Calculated properties

We ran r²SCAN+rVV10 on a free-standing slab model of the (110) surface of polar orthorhombic Pmn2_1 HfO2 containing 5 cation layers (indexed with a = 3.4 Å, b = 5.1 Å, c = 3.8 Å, coverage of 1 HF per 47 Å² on each surface) (remark: not checked against measurements; sensitive to the arrangement of H; the k-mesh can miss a band edge) and found that its E_vac − E_VBM averaged over both surfaces is 7.55 eV, its E_ea averaged over the two sides is 3.17 eV and its theoretical bandgap (counting any surface states) is 4.38 eV. We ran r²SCAN+rVV10 on a substrate-free Hf0.5Zr0.5O2 film 6 cation layers thick, cut parallel to the (110) plane of the tetragonal P42/nmc crystal (indexed with a = 3.6 Å, b = 3.6 Å, c = 5.2 Å, alternating Hf/Zr layers, coverage of 2 HF per 26 Å² surface cell on each side) (remark: the same calculation in HSE06 missed its lab check; it may have no barrier to the lower form; sensitive to the arrangement of H; only metastable; the k-mesh can miss a band edge) and found that its ionisation energy from the bulk band edge (mean of both faces) is 7.55 eV. When a vacuum-separated ZrO2 (010) slab containing 6 cation layers and constructed from the monoclinic structure (space group P21/c) (NH3 coverage of 2 per 27 Å² on each side) is calculated with one-shot HSE06 on r²SCAN+rVV10 orbitals and geometries (remark: not checked against measurements; sensitive to the arrangement of H; the k-mesh can miss a band edge), the E_vac − E_VBM averaged over both surfaces is 5.33 eV, the E_ea averaged over the two sides is 0.61 eV and the theoretical bandgap (counting any surface states) is 4.72 eV.